Simulation summary

monoclinic zirconium(IV) oxide, defect pair of aluminum replacing zirconium and aluminum replacing zirconium (Al_Zr–Al_Zr), charge -1, spin 1/2, about C1 symmetry, nucleus: Zr with 7 O at 2.03 to 2.33 Å, 2.22 Å from the atom with the most spin / DD-PBE0 on HSE06 geometries (remark: this charge is never the stable one; the isotropic part lacks core polarization) / Zr-91 spin-dipolar hyperfine constant A_dip (A∥ = A_iso + 2A_dip) -1.59 MHz
HfZrO4 (hafnium zirconate) in Pc, defect pair of lanthanum replacing zirconium and tungsten replacing hafnium (La_Zr–W_Hf), polar orthorhombic phase, Hf and Zr in alternate (001) planes, charge 0, spin 1/2, about C1 symmetry, nucleus: Zr with 7 O at 2.03 to 2.26 Å, 3.46 Å from the atom with the most spin / PBEsol on HSE06 geometries (remark: hardly checked against measurements for such a metal; the isotropic part lacks core polarization) / Zr-91 spin-dipolar hyperfine constant A_dip (A∥ = A_iso + 2A_dip) -0.67 MHz
AlN (aluminium nitride), defect pair of boron replacing aluminum and zirconium replacing aluminum (B_Al–Zr_Al), charge -1, spin 1, about Cs symmetry, nucleus: Zr with 5 N at 2.13 to 2.60 Å, part of the defect and with the most spin / PBEsol on HSE06 geometries (remark: hardly checked against measurements for such a metal; sensitive to the k-mesh; the orbital term is left out, and may be large; the isotropic part lacks core polarization) / Zr-91 spin-dipolar hyperfine constant A_dip (A∥ = A_iso + 2A_dip) 6.27 MHz
ZrSiO4 (zirconium(IV) silicate) in I4_1/amd, defect pair of nitrogen replacing oxygen and nitrogen replacing oxygen (N_O–N_O), charge +1, spin 1/2, about C1 symmetry, nucleus: Zr with 7 O at 2.10 to 2.29 Å and 1 N at 2.43 Å, 3.3 Å from the atom with the most spin / HSE06 (remark: a lower, rearranged state exists; the isotropic part lacks core polarization) / Zr-91 spin-dipolar hyperfine constant A_dip (A∥ = A_iso + 2A_dip) -5.62 MHz
hexagonal La2O3 in P-3m1, Hf on La's site next to Zr on La's site, charge +1, spin 1/2, about Cs symmetry, nucleus: Zr with 5 O at 2.05 to 2.16 Å, part of the defect and with the most spin / r2SCAN on HSE06 geometries (remark: this charge is never the stable one; the isotropic part lacks core polarization; in a test radical the isotropic part was over 25% off the all-electron value) / Zr-91 spin-dipolar hyperfine constant A_dip (A∥ = A_iso + 2A_dip) -6.73 MHz
o-hafnium(IV) oxide in Pca2_1, defect pair of tantalum replacing hafnium and zirconium replacing hafnium (Ta_Hf–Zr_Hf), charge 0, spin 1/2, about C1 symmetry, nucleus: Zr with 7 O at 2.04 to 2.28 Å, part of the defect, 3.77 Å from the atom with the most spin / r2SCAN on HSE06 geometries (remark: hardly checked against measurements for such a metal; the electron may be partly the host's own; the isotropic part lacks core polarization; in a test radical the isotropic part was over 25% off the all-electron value) / Zr-91 spin-dipolar hyperfine constant A_dip (A∥ = A_iso + 2A_dip) 0.97 MHz